Calculated properties

formula	system	method	remark	single-atom adsorption strength relative to the gas-phase atom (higher = more strongly bound) [eV]
one Sb adatom on unpassivated Si(100) with buckled Si–Si dimers in a p(2×2) arrangement	not reacted with the substrate	HSE06+D3(BJ)//r2SCAN+rVV10	the same calculation in r2SCAN+rVV10 missed its lab check; the intact adatom is only metastable	3.03
single Mg adatom on clean InP(110)	not reacted with the substrate	rev-vdW-DF2	the same calculation in r2SCAN+rVV10 missed its lab check; the intact adatom is only metastable	1.49
single Pd adatom on hydroxylated monoclinic HfO2(-111), with 2.3 terminal OH and 2.3 bridging OH per nm²	not reacted with the substrate	r2SCAN+rVV10	this method missed its lab check	2.72
single Fe adatom on α-cristobalite SiO2(101) with 2.4 OSiMe3 and 2.4 OH per nm²	not reacted with the substrate	r2SCAN+rVV10	this method missed its lab check; may include a change of the surface itself; an atom lies within the surface	0.74
Re_1 on Al(111)	not reacted with the substrate	PBEsol	the same calculation in r2SCAN+rVV10 missed its lab check	5.09
Fe_1 on Mo(110)	not reacted with the substrate	RPBE	the same calculation in r2SCAN+rVV10 missed its lab check	3.77